Computed values

second intermediate in the aqueous oxidation of the Ga-P bond of Ga(OH)2(H2O)-PH2 (a cluster model of GaP) by H2O2, 3 further explicit waters, etchant at 1 mol/L, multistep oxidation; at this point: with the bond whole and a new group other than water on the metal; ωB97M-V/SMD//B3LYP-D4; WBI of the Ga–P bond to the leaving group: 0.44; IAO atomic charge at the Ga centre: 1.20 e; leaving-phosphorus IAO charge: 0.24 e